Simulation summary

| Formula | System | Functional | Remark | Solution energy (taking up wurtzite InN and giving off wurtzite AlN) [eV per In] | Vacuum-level step change ΔΔE_vac (doped minus undoped, dopant side minus opposite side) [eV] |
|---|---|---|---|---|---|
| wurtzite AlN (10-10) slab model (space group P63mc, 6 cation layers, no substrate) | p(3×2), clean surfaces, 1 In on Al sites per 92 Å², dopants in the top cation layer | r2SCAN on r2SCAN+rVV10 geometries | not checked against measurements | -0.097 | -0.17 |